Computed values

At the SCAN level, SnPbGeSi (space group Pmm2) (-3% biaxial strain in the (001) plane) shows a calculated energy band gap of 0.00 eV.

According to MACE-MPA-0 (machine-learned potential), CdCu2O3 (space group P3m1) has an elastic stiffness c44 of 8.43 GPa.

According to SevenNet-0 (machine-learned potential), a 2D form of gallium telluride (GaTe) has a mean 2D Young's modulus of 47.82 N/m.

According to LDA, orthorhombic Cl2 N2 Ni1 Zn1 (space group Amm2, No. 38) (remark: doubtful: it includes the strain energy of another functional's geometry) has a ΔEf of 0.08 eV per atom.

At the PBE level, In3GaAl2N6 (space group Cm) (-1% biaxial strain in the (100) plane) shows an average electron effective mass of 0.13 m0.

Experiment gives unstrained LaCo5 (P6/mmm) a saturation moment per atom of 1.21 μB. According to PBE, CaCu5-type LaCo5 (space group P6/mmm) (+1.6% biaxial strain in the (11-20) plane) has a magnetic moment of 1.15 μB per atom.

According to PBE, MnP-type nickel monosilicide ((001) plane strained biaxially by +2.4%) has a distance from Ni to its farthest first-shell neighbor of 2.746 Å and an out-of-plane strain normal to (001) of -2.451 %.

At the PBE+U level, trigonal Cr1 K3 O8 V2 (space group P-3m1, No. 164) shows a magnetic moment of 0.00 μB per atom.

When InN (Fm-3m) is measured, the bulk modulus is 170 GPa (rocksalt). At the LDA level, rock-salt InN (space group Fm-3m) shows a bulk modulus K of 189 GPa.

At the PBE+D3(BJ) level, monoclinic ordered SnS0.5Se1.5 (space group C2/m, No. 12) ((100) plane strained biaxially by -2%) shows a strain energy Es of 7.802 meV/atom and a mean in-plane stress σ∥ (positive = tensile) of -2.598 GPa.

According to PBE, hexagonal Al1 C4 Si1 Ti6 (space group P-6m2, No. 187) ((0001) in-plane biaxial strain of +3%, no out-of-plane cell relaxation) has a mean in-plane stress σ∥ (positive = tensile) of 11.53 GPa.

At the GLLB-SC level, rhombohedral B2 Mg1 O6 Zr1 (space group R-3, No. 148) ((0001) in-plane biaxial strain of -2.25%, no out-of-plane cell relaxation) shows an average electron effective mass of 2.16 m0.